Simulation summary

YFeO₃(110) [Pnma] covered by Sr₂Si(100) [Pnma] by r²SCAN+rVV10 with HSE06 band edges -> valence offset (film less substrate) 2.36 eV, conduction offset (film less substrate) -0.482 eV
Ca₃MgHf₂Zr₂O₁₂ [P4₂/n, #86] by DFT (r2SCAN) -> magnetic moment 0.00 μB/atom
film of TiN(100) [Fm3̄m] on PrOBr(001) [P4/nmm] by r²SCAN+rVV10 (remark: this method failed a lab check: work of separation) -> work of separation 0.438 J/m²
Os₃Al gate on a-ZrO₂ by r²SCAN with HSE06 band edges (remark: a learned potential made the glass; doubtful) -> hole barrier 3.72 eV